Computed values

At the ωB97M-V//ωB97X-D3(BJ) level, the gas-phase dissociation Ru(CO)4(CNMe)⁺ → Ru(CO)3(CNMe) + CO⁺ (CNMe: methyl isocyanide) (remark: not checked against measurements) shows a 0 K dissociation energy of 8.87 eV.
According to r²SCAN + transition-state theory with r²SCAN vibrations, the Al adatom on Al-terminated C2/m CuAl(11-1) (top atoms shifted to the lowest form found in the cut's own cell, cell with β = 125°) (remark: this method missed its lab check on pure metals' adatoms; another, rearranged cut of this plane is lower; this form of the face wouldn't be stable in equilibrium) has a log10 of the defect diffusion coefficient along [11̄0] in cm²/s at 300 °C of -8.5.
According to r2SCAN, an O atom (bonded to 1 In, 2 Ga and 1 Zn; 3.78 Å from the defect) at interstitial H (charge -1; as H on metal; nearest metals In at 1.9 Å, In at 1.9 Å, Zn at 2.7 Å, In at 3.2 Å and In at 3.3 Å) in a-InGaZnO (In:Ga:Zn = 3:2:1) (remark: not checked against measurements; a learned potential made the glass; usually not the lowest form at this charge; without the cell's charged background, about 0.2 eV higher per unit of positive charge; with the core hole its sign may differ) has an O 1s XPS binding energy shift (initial-state approximation) referenced to the mean of all O sites in the defect-free film of -0.06 eV and an initial-state O 1s core-level binding energy shift relative to the same atom in the defect-free structure of -0.20 eV.
At the r2SCAN level, slip by 1/6[11-2] on (111) in Pd (space group Fm-3m) (under 2% tensile biaxial strain in the plane) shows a length of the slip vector, b of 1.628 Å.